{"formula": "CH3OH adsorbed on Si-terminated Mo5Si3(110)", "xc": "optB88-vdW//rev-vdW-DF2", "remark": "the same calculation in rev-vdW-DF2 missed its lab check", "surface binding energy of the adsorbate, Eb (negative if bound) [eV]": -0.67, "formation energy w.r.t. CH4(g) + H2O(g) + H2(g) [eV]": 0.48}
{"formula": "HF on β-Si3N4(0001) terminated by 6.0 Si-H plus 6.0 NH per nm²", "case": "molecular adsorption, coverage 0.67 nm⁻²", "xc": "RPBE-D3//r2SCAN+rVV10", "remark": "not checked against measurements", "adsorption energy, negative when adsorption is favourable [eV]": -0.39}
{"formula": "CoCp2 adsorbed on bare cubic TaN(100), distorted", "case": "molecular adsorption, coverage 0.65 nm⁻²", "xc": "rev-vdW-DF2", "remark": "the same calculation in r2SCAN+rVV10 missed its lab check; partly dissociated, with a bond stretched by over 18%; the thin slab distorts; the surface is metastable, as it has a lower form", "adsorption energy, negative when adsorption is favourable [eV]": -2.09}
{"formula": "NH3 adsorbed on low-cristobalite SiO2(101) with a surface Cl density of 4.9 nm⁻²", "case": "molecular adsorption, coverage 0.61 nm⁻²", "xc": "ωB97M-V//r2SCAN+rVV10", "remark": "not checked against measurements", "adsorption energy, negative when adsorption is favourable [eV]": -0.30}